Simulation summary

| Compound | Space group | Case | Theory | Remark | Result |
|---|---|---|---|---|---|
| reaction Ni(PF3)4(g) + Al(CH3)3(g) + 3/2 H2(g) → NiAl(s) + 4 PF3(g) + 3 CH4(g) | - | - | rev-vdW-DF2 | this method missed its lab check, putting depositions too far uphill | ΔEel for the reaction -1.42 eV; free energy change of the reaction at 200 °C, 1 bar of each gas -3.67 eV; free energy change of the reaction at 300 °C, 1 bar of each gas -4.13 eV; free energy change of the reaction at 400 °C, 1 bar of each gas -4.58 eV |
| Cu(cyclo[CH2CH2CHCHCH2CHCHCH])(hfac) adsorbed on Cu(111) | - | hfac: hexafluoroacetylacetonate | rev-vdW-DF2 | some starts fell apart, so it may be short-lived | q_Bader(ads) -0.44 e; work function change upon adsorption at one adsorbate per 1.41 nm² -0.33 eV; highest harmonic vibrational frequency of the adsorbate 3130 cm⁻¹ |
| aqueous conversion of [GeCl(OH)3] (tetrahedral, singlet) to [GeCl(OH)3(H2O)] (trigonal bipyramidal, singlet) | - | any H2O consumed or released counted as liquid water | ωB97M-V/SMD//B3LYP-D4 with no outer waters | not checked against measurements | Gibbs energy change under standard-state conditions at 25 °C 14.0 kJ/mol |
| gaseous ZnMe(NEtMe) | - | name: (ethylmethylamido)(methyl)zinc | ωB97M-V//ωB97X-D3(BJ) | - | change in cation energy upon geometry optimization from the neutral structure -0.18 eV |
| Cl:Si(001)-2×1 | - | band of the Si-Cl stretch of Cl bonded to Si (mixed with the Si-Si stretch of Si bonded to three Cl and Si; one mode per cell) at the reacting site after the step SiCl2(g) + Cl* → SiCl3* (at a surface Si atom), computational cell 2.4 nm² in area | GGA-PBEsol | the product may have lower forms | ⟨d⟩ of the stretching bonds 2.051 angstrom |
| polar orthorhombic (Pca21) Hf0.5Zr0.5O2 with La on 3.12% of the cation sites and Ta on 3.12% of the cation sites | - | stress-free, one quasi-random Hf15Zr15LaTaO64 cell, lowest unconstrained path found for polarization reversal in 32 formula units | HSE06 on r2SCAN+rVV10 geometries | not checked against measurements | ferroelectric switching barrier 48.8 meV per formula unit |
| clean Ru(0001) vs. methylated amorphous SiO₂ as a proxy for SiOCH, with Si-CH₃ and OH densities of 2.8 and 1.4 nm⁻² | - | initial uptake of bis(ethylcyclopentadienyl)ruthenium after the inhibitor diethyl disulfide (100 Pa; a layer with a one-molecule gap in each cell wherever it stays), at 10 Pa precursor | transition-state theory on rev-vdW-DF2//r2SCAN+rVV10 (no better than guessing on published processes) | this method missed its lab check on sticking probabilities; first steps on ideal surfaces, not a film's selectivity; one patch of a glass that a learned potential made; the slab may have a lower form; this approach missed its lab check on selectivity; uptake on Ru(0001) is rough; uptake on SiOCH may be too high | decadic logarithm of the uptake rate ratio r(Ru(0001))/r(SiOCH) at 250 °C 17.7; decadic logarithm of the uptake rate ratio r(Ru(0001))/r(SiOCH) at 350 °C 14.8 |
| gaseous SnEt4 | - | name: tetraethyltin | binary-encounter-Bethe (BEB) theory on Hartree-Fock orbitals with an ωB97M-V threshold | not checked against measurements | ⟨σ_ion v⟩ for Maxwellian electrons at kT_e = 2 eV 9.4e-16 m³/s; ⟨σ_ion v⟩ for Maxwellian electrons at kT_e = 3 eV 6.5e-15 m³/s; ⟨σ_ion v⟩ for Maxwellian electrons at kT_e = 5 eV 3.9e-14 m³/s; ⟨σ_ion v⟩ for Maxwellian electrons at kT_e = 10 eV 1.9e-13 m³/s |
| Co (0001), bare | - | H2O adsorbed on a full inhibitor layer of bis(dimethylamino)dimethylsilane (bound by SiMe2(NMe2)2 → SiC6H17N2* + ½ H2; 0.7 per nm²), 1.47 nm² of surface per supercell | r2SCAN+rVV10 | this method missed its lab check on layers' densities and losses | molecular adsorption energy (negative if bound) -0.49 eV |
| Si–N scission by OH⁻(aq) at Si(OH)₂-NH in cyclo-Si(OH)₂NH(SiH₂NH)₃ (Si3N4 cluster model) | - | microsolvated by 3 extra waters, 1 mol/L etchant, associative route | ωB97M-V/SMD//B3LYP-D4 | this method missed its lab check | electronic energy of the pre-reaction complex with respect to the separated reactants -81.3 kJ/mol; electronic energy of the first saddle point (Si–O bond making with H transfer) relative to the separated-reactant asymptote -26.0 kJ/mol; electronic energy of adduct IM1 with respect to the separated reactants -82.4 kJ/mol; electronic energy of TS2 (H transfer) relative to the separated reactants -23.2 kJ/mol; electronic energy of the second intermediate (adduct) relative to the isolated reactants -28.4 kJ/mol; electronic energy of the third transition state relative to the separated reactants (Si-N breaks and 2 H transfers) -19.1 kJ/mol |
| uncovered Pt(110) surface | - | periodic surface cell, 0.87 nm² in area | RPBE//r2SCAN+rVV10 | its electronic state is in doubt; r2SCAN+rVV10's magnetism here may be an artefact | electronic work function 5.12 eV |
| reduced-density amorphous InGaZnO₄ (ρ = 5.24 g cm⁻³) | - | O atom (bonded to 3 In and 1 Ga at 1.84 to 2.34 Å), defect-free, melt-quenched sample 8 | HSE06 on r2SCAN geometries | such values missed their lab check; a learned potential made the glass | ¹⁷O NMR quadrupolar coupling parameter C_Q -2.36 MHz |
| amorphous SiO2 with 4.1 OH per nm² | - | band of the Si-O stretch of OH bonded to Si (mixed with the motion of the slab's own bonds; bend of OH bonded to Si; the lower in wavenumber of 2 such; 3 modes per cell) at the reacting site after the step O-H* + HfCl4 → O-HfCl3* + HCl, 1.5 nm² cell | r2SCAN+rVV10 | such values missed their lab check in r2SCAN+rVV10; one small patch, and a learned potential made the glass; the product may have lower forms | intensity-weighted band center in the harmonic approximation 972 cm⁻¹; harmonic wavenumber after deuteration (H → D) 904 cm⁻¹ |
| thermal atomic layer deposition of Rh on the (111) face of rhodium from (η4-buta-1,3-diene)(η5-cyclopentadienyl)rhodium(I) and then HCOOH | - | doses: 10 Pa for 2 s then 100 Pa for 10 s, with 5 s purges | a mean-field microkinetic model on r2SCAN+rVV10//rev-vdW-DF2 (worse than guessing on published processes) | this model missed its lab check; the precursor already loosens a ligand as it lands; the model has no sink for the precursor's carbon, so any that stays limits growth; the slab's lower magnetic state isn't used; no growth of Rh, with solid C favoured; that may be false, as this functional puts deposition too far uphill | net Rh GPC at 100 °C 0.00 atoms/nm²; net Rh GPC at 200 °C 0.00 atoms/nm²; net Rh GPC at 400 °C 0.00 atoms/nm² |
| Mo(110), with half a layer of O in threefold hollows (2×1) | - | C atom (in C9H17N2Zr; bonded to 3 H and N; one of 4 alike) of reacted ZrCp(NMe2)3 (split into C9H17N2Zr (on Mo and O) and C2H6N (on Mo)), coverage 0.89 per nm² | PBEsol ΔSCF on r2SCAN+rVV10 geometries | not checked against measurements; other products may be lower | C 1s XPS chemical shift vs. C bonded to 3 H and N in gas-phase CpZr[N(CH3)2]3 (adsorbate-free surface work function added) -0.66 eV |
| gaseous Mo(cod)(CO) | - | name: carbonyl(1,5-cyclooctadiene)molybdenum | ωB97M-V without VV10//ωB97X-D3(BJ) | - | electric dipole moment 3.91 D |
| perfect crystal of fcc Ir | - | pulled normal to (111) at 0 K with the lateral lattice held and no shear, in its smallest cell, which allows no slip | r²SCAN | not checked against measurements | σ_ideal (peak normal tensile stress) 53.6 GPa |
| m-ZrO₂ | - | Ta_Zr center | DD-RSH-CAM | spin-orbit coupling matters here, and is left out; less sure for a partly filled d or f shell; a lower state may be missing; this method missed its lab check | (0/+) charge transition level above the VBM 5.24 eV; donor ionization energy (0/+) 1.05 eV; acceptor ionization energy (-/0) 5.96 eV; (-/0) charge transition level below the CBM 0.33 eV |
| H⁺ fragment ion production via e⁻ + SiHBr₃ → SiBr₃ + H⁺ + 2e⁻ in the gas phase | - | - | CCSD(T)//ωB97X-D3(BJ) | not checked against measurements | 0 K thermochemical threshold energy 17.37 eV |
| Si₃₆F₈O₆₈ model of FSG (SiOF) containing 7 atom % F | - | reaction Si-O + NH3 → Si-NH2 + H-O of one molecule with one Si-O bond, attack at the Si of one SiO4 unit, 1.62 Å bond taken as typical, leaving O shared by 2 Si with a bridging angle of 142° | r2SCAN+rVV10 | barely checked against measurements; the glass is a bond-switching model; probably about 0.2 eV too low, to judge by coupled cluster on molecules | energy of the activated complex relative to the free gas and the bare glass 1.48 eV |
| gaseous [Mo(OH)4]2 | - | - | PBE0-D3(BJ) | a ground state's spin is unsure | r_min(Mo–O), centre to ligand 1.878 angstrom; upper end of the range of central Mo to ligand O distances 2.204 angstrom; q_IAO of the central Mo 1.63 e; net atomic charge of the central molybdenum atom by Bader partitioning 2.31 e; intramolecular distance between the two central atoms 3.346 angstrom |
| gaseous Rh(hfac)(CO)⁻ | - | anion of: carbonyl(hexafluoroacetylacetonato)rhodium | ωB97M-V//ωB97X-D3(BJ) | - | ground-state 2S + 1 value 2 |
| the gas-phase reaction RhCp(CO)2 → Rh(CO)2 + Cp | - | - | CCSD(T)//PBE0-D3(BJ) | not checked against measurements | BDE_298 394.9 kJ/mol |
| In-doped m-HfO₂ (P21/c), 6.25 cat% In, with 1.56% compensating O vacancies | - | σ = 0, single SQS configuration, Hf₃₀In₂O₆₃ | HSE | - | average clamped static dielectric constant 16.7; lowest principal static dielectric constant at constant strain 14.2; intermediate principal component of the static permittivity tensor (clamped) 17.4; greatest principal value of the static relative permittivity tensor at zero strain change 18.7 |
| AlN | - | P_Al center, charge state 0, defect concentration 1×10²⁰ cm⁻³, orientational average | r2SCAN + T-matrix and Boltzmann transport | this method missed its lab check | lattice thermal conductivity κL at room temperature for a boundary mean free path of 20 nm 27.4 W/(m K); lattice thermal conductivity κL at room temperature for a boundary mean free path of 100 nm 54.9 W/(m K); lattice thermal conductivity κL at room temperature for a boundary mean free path of 1000 nm 87.7 W/(m K) |
| C | Fd-3m | coherent twin boundary on (111), with 10×10²⁰ free electrons per cm³ | r²SCAN | not checked against measurements | fault energy per unit area 157 mJ/m² |
| β-Si₃N₄(0001) surface with 6.0 NH₂ and 6.0 NH groups per nm² | - | F atom (bonded to Hf; accepting an H bond from N; one of 2 alike) of intact adsorbed HfF4, adsorption density 0.67 nm⁻² | PBEsol ΔSCF on r2SCAN+rVV10 geometries | not checked against measurements | F 1s binding energy shift relative to F bonded to Hf in gas-phase HfF₄ -3.82 eV |
| gaseous SH(OiPr) | - | name: hydrido(isopropoxo)sulfur | binary-encounter-Bethe (BEB) theory on Hartree-Fock orbitals with an ωB97M-V threshold | not checked against measurements | total electron ionization (EI) cross-section maximum 12.9 Å²; E(σ_max) for electron-impact ionization 77 eV |
| gas-phase ion-pair dissociation e⁻ + ZrOF₂ → ZrOF⁺ + F⁻ + e⁻ | - | - | ωB97M-V//ωB97X-D3(BJ) | not checked against measurements | 0 K thermochemical threshold energy 10.33 eV |
| the gas-phase protolysis BCl3 + NH3 → BCl2NH2 + HCl | - | - | r2SCAN-D4//ωB97X-D3(BJ) | - | ΔH_rxn at 298 K -51.0 kJ/mol |
| Ir single atom on pristine 1H-phase NbS₂ monolayer, free-standing | - | most stable binding configuration | rev-vdW-DF2 | - | Ir magnetic moment (Hirshfeld) 0.00 μB; spin moment of the whole cell (N↑ − N↓) 0 μB |
| CH₃Cl adsorbed on θ-CuAl₂(001) with Al termination | - | - | rev-vdW-DF2 | - | ΔE_ZPE upon adsorption 0.02 eV; q_Bader(ads) -0.07 e; work function change upon adsorption at one adsorbate per 1.46 nm² -0.45 eV; highest harmonic vibrational frequency of the adsorbate 3092 cm⁻¹ |